With r2SCAN, we obtain for TbPtSi (Pnma) a resistivity–mean free path product along the worst axis of 24.4 ×10⁻¹⁶ Ω m². With r2SCAN, we obtain for Al7Ga4Ag (No. 164) a resistivity–mean free path product along the worst axis of 8.74 ×10⁻¹⁶ Ω m². With r2SCAN, we obtain for Sn2RuTh6 (No. 189) a resistivity–mean free path product along the worst axis of 34.1 ×10⁻¹⁶ Ω m². Calculations on Ag6InO8(NO3) (Fmm2) with r2SCAN yield a resistivity–mean free path product along the worst axis of 48.7 ×10⁻¹⁶ Ω m². With r2SCAN, we obtain for GaMgLa4 (No. 6) a resistivity–mean free path product along the worst axis of 33.8 ×10⁻¹⁶ Ω m² and a transport spin polarization of 0.0 %. Calculations on W3Nb2Ta (No. 123) with r2SCAN yield a resistivity–mean free path product along the worst axis of 9.67 ×10⁻¹⁶ Ω m². Calculations on Ta5AlGe2 (I4/mcm) with r2SCAN yield a resistivity–mean free path product along the worst axis of 42.2 ×10⁻¹⁶ Ω m². Calculations on Y3MgAl (Cmcm) with r2SCAN yield a resistivity–mean free path product along the worst axis of 55.9 ×10⁻¹⁶ Ω m².